First-principles data

Task: estimate the r2SCAN+rVV10 result for P-6m2 molybdenum phosphide (10-10) deposited on I4<sub>1</sub>/amd gadolinium vanadate (110) (remark: this method failed a lab check: work of separation).
Answer: work of separation W<sub>sep</sub> 0.58 J m-2

Task: estimate the r2SCAN+rVV10 result for Pm-3m ZrRu(100) deposited on Fd-3m calcium pyrotantalate (100) (remark: this method failed a lab check: work of separation).
Answer: work of separation W<sub>sep</sub> 2.31 J m-2

Q: What does r2SCAN+rVV10 give for P-3m1 tin disulfide (0001) deposited on P4<sub>2</sub>/nmc hafnium oxide (101)?
A: The work of separation W<sub>sep</sub> is 0.47 J m-2, the minimum atom–atom distance between film and substrate is 3.06 Å and the dipole-induced potential shift at the interface is -0.71 eV.

Task: estimate the r2SCAN+rVV10 result for Fm-3m Pt(110) on P31c Si3N4(10-10) (remark: this method failed a lab check: work of separation).
Answer: work of separation W<sub>sep</sub> 2.84 J m-2

Q: What does r2SCAN+rVV10 give for Fm-3m cobalt(100) deposited on Fm-3m tantalum carbide (100)?
A: The work of separation W<sub>sep</sub> is 2.97 J m-2, the minimum atom–atom distance between film and substrate is 1.99 Å and the contact potential difference Φ(Co) − Φ(TaC) is 0.82 eV.

Task: estimate the r2SCAN+rVV10 result for C2/m CuAl(001) deposited on P-6m2 tantalum nitride (10-10).
Answer: work of separation W<sub>sep</sub> 2.86 J m-2, minimum atom–atom distance between film and substrate 1.91 Å and contact potential difference Φ(CuAl) − Φ(TaN) -1.37 eV

Task: estimate the r2SCAN+rVV10 result for I4/mmm bismuth oxytelluride (101) deposited on F-43m aluminum phosphide (110).
Answer: work of separation W<sub>sep</sub> 0.76 J m-2, minimum atom–atom distance between film and substrate 1.78 Å and dipole-induced potential shift at the interface -1.40 eV

Q: What does r2SCAN+rVV10 give for R-3m HgIn(01-12) on R-3m RbDyS2(10-14) (remark: this method failed a lab check: work of separation)?
A: The work of separation W<sub>sep</sub> is 0.52 J m-2.

Q: What does r2SCAN+rVV10 give for P21/m HfSe3(001) on Immm CsS(011)?
A: The work of separation W<sub>sep</sub> is 0.26 J m-2, the minimum atom–atom distance between film and substrate is 3.64 Å and the dipole-induced potential shift at the interface is 1.77 eV.

Q: What does r2SCAN+rVV10 give for yttrium disilicate (111) (thortveitite structure) covered by copper(111) (remark: this method failed a lab check: a work of adhesion's change between two substrates)?
A: The work of separation W<sub>sep</sub> is 0.75 J m-2, the work of adhesion W<sub>ad</sub> (at most 2γ_metal) is 0.75 J m-2 and the θ<sub>c</sub> is 127 degrees.

Q: What does r2SCAN+rVV10 give for Pbam red lead (100) deposited on F-43m cadmium sulfide (110)?
A: The work of separation W<sub>sep</sub> is 0.53 J m-2, the minimum atom–atom distance between film and substrate is 2.24 Å and the dipole-induced potential shift at the interface is -0.49 eV.

Q: What does r2SCAN+rVV10 give for WC-terminated ditungsten carbide (110) (ζ-Fe2N structure) covered by CuPd(110)?
A: The work of separation W<sub>sep</sub> is 3.94 J m-2, the work of adhesion W<sub>ad</sub> (at most 2γ_metal) is 3.90 J m-2, the θ<sub>c</sub> is 0 degrees and the interface distance d<sub>int</sub> is 1.47 Å.